DFT results

At the r²SCAN level, Al$_{6}$NiCo$_{5}$ in Cmmm shows a principal EFG component V$_{zz}$ at the Ni site of -1.42 ×10²¹ V/m², an asymmetry parameter of the electric field gradient at Ni of 0.03, an abs(C$_{Q}$) for Ni of 5.54 MHz and a position of the highest-frequency peak in the nickel NQR spectrum of 2.77 MHz. At the r²SCAN+rVV10 level, C2H5ClN6PbS in P21/c shows a single-crystal elastic constant C44 of 5.0 GPa, a single-crystal elastic constant C55 of 11.6 GPa, a single-crystal elastic constant C66 of 11.1 GPa, a single-crystal elastic constant C15 of -10.3 GPa, a single-crystal elastic constant C25 of -3.5 GPa and a single-crystal elastic constant C35 of 4.7 GPa. At the r²SCAN+rVV10 level, Cs3USe4 in P2/c shows a U-projected spin moment magnitude from a calculation with spin-orbit coupling of 1.21 μB. At the r²SCAN+rVV10 level, ZnTbRbTe$_{3}$ in Cmcm shows a principal EFG component V$_{zz}$ at the Rb site of 0.36 ×10²¹ V/m², an asymmetry parameter of the electric field gradient at Rb of 0.71, an abs(C$_{Q}$) for Rb of 1.15 MHz, a position of the highest-frequency peak in the rubidium NQR spectrum of 0.622 MHz, a principal EFG component V$_{zz}$ at the Zn site of -2.73 ×10²¹ V/m² and an asymmetry parameter of the electric field gradient at Zn of 0.59. According to r²SCAN, Ta$_{6}$ZrC$_{3}$S$_{6}$ in C2/m has an average Bader volume of Zr of 13.2 Å3, an average Bader volume of Ta of 11.8 Å3, an average Bader volume of C of 11.7 Å3 and an average Bader volume of S of 22.8 Å3. According to r²SCAN+U+rVV10, Ni$_{5}$Te$_{4}$O$_{12}$Cl$_{2}$ in C2/c has a Te–O nearest-neighbor distance of 1.84 Å, a Ni–O nearest-neighbor distance of 1.99 Å and a Ni–Cl nearest-neighbor distance of 2.42 Å. According to r²SCAN+rVV10, francium oxide in R-3m has an enthalpy of formation of -1.1 eV/atom. At the r²SCAN+rVV10 level, TbNpPo4 in Imm2 shows a Tb 5d projected DOS at the Fermi level (states/eV per Tb atom) of 0.15, a Np 6d projected DOS at the Fermi level (states/eV per Np atom) of 0.19, a Np 5f projected DOS at the Fermi level (states/eV per Np atom) of 0.49 and a Po 6p projected DOS at the Fermi level (states/eV per Po atom) of 0.33. According to r²SCAN, SnIn$_{5}$Y$_{2}$ in Pbam has an interband ε$_{2}$ at 3 eV of 11 and an interband ε$_{2}$ at 5 eV of 6.9. At the r²SCAN level, Ni$_{3}$Mg$_{2}$Sb in R-3m shows an incompressibility of 119 GPa. According to r²SCAN, AuPt$_{3}$La$_{2}$As$_{4}$ in P-4m2 has a ρ × λ (worst axis) of 51.6 ×10⁻¹⁶ Ω m². At the r²SCAN+U level, CuCo5O8 in R-3m shows an average Bader volume of Cu of 7.5 Å3, an average Bader volume of Co of 8.6 Å3 and an average Bader volume of O of 10.4 Å3.